GGA-PBEsol gives tetragonal Al4 Ga1 N5 (space group I-4, tetragonal) (under 2.5 GPa pressure) a volume per atom of 10.5 Å^3/atom.
RS-DDH predicts that tetragonal Cu1 Sc1 Se2 (space group P-42_1m, tetragonal) has a computed minimum direct energy gap of 1.455 eV.
r²SCAN gives Li2RbPSe4 (space group I-42m) a volume per atom of 26.0 Å^3/atom.
PET-OMAD-S (machine-learned potential) predicts that tetragonal Br4 Cu2 Zn1 (space group P-42m, tetragonal) has an incompressibility of 28 GPa.
HSE predicts that rhombohedral IGZO (space group R3m, rhombohedral) (+2% (0001) biaxial strain) has a computed band gap of 2.92 eV. In the lab, unstrained InGaZnO4 (phase not stated) shows a band gap of 3.4 eV.
MACE-MPA-0 (machine-learned potential) gives tetragonal Co1 Mn3 Ni4 (space group P4/mmm, tetragonal) (remark: not the ground state) a stiffness matrix element C44 of 129.0 GPa, a ν (Hill average) of 0.234, a polycrystalline longitudinal elastic wave velocity v_l of 5.501 km/s, a transverse elastic wave velocity in the polycrystal of 3.243 km/s and a θ_D from the mean sound velocity of 471.7 K.
r²SCAN predicts that tetragonal Ag1 Li1 O4 Sr2 (space group P4/mmm, tetragonal) (+1.5% strain applied along the [001] axis) has a strain energy of 1.541 meV/atom and an axial stress under uniaxial loading (tensile positive) of 2.363 GPa.
HSE gives cubic H1 N1 Zr1 (space group F-43m, cubic) an a-axis lattice constant of 4.986 angstrom, a density ρ of 5.691 g cm⁻³ and an average distance from each atom to its closest neighbor of 2.159 angstrom.
GGA-PBEsol predicts that Zr2Cu2GeSiP2 (space group P-4m2) has a lowest q = 0 optical phonon frequency ν_opt (minus sign if imaginary) of 104.8 cm-1, an e-ph resistivity at room temperature (I ∥ ab) of 12.50 micro-ohm cm, a c-axis resistivity due to electron-phonon scattering at room temperature of 34.33 micro-ohm cm, a λ of 0.129 and an electronic MFP λ_e (T = 300 K) of 23.74 nm.
WC predicts that hexagonal diamond tin (space group P6_3/mmc, hexagonal) (remark: without LO-TO splitting) has a highest phonon wavenumber at q = 0 (without LO–TO splitting) of 194 cm-1. Experiment gives Sn (β-Sn, I41/amd) a highest zone-centre phonon of 132.5 cm⁻¹ (Γ5 mode, neutron scattering).
LDA predicts that hexagonal B1 C1 Na1 (space group P-6m2, hexagonal) has a hole conductivity effective mass (directional harmonic mean) of 0.362 m_0.
HSE gives trigonal Cs1 F6 Li1 Sn1 (space group P312, trigonal) a computed minimum direct energy gap of 7.887 eV.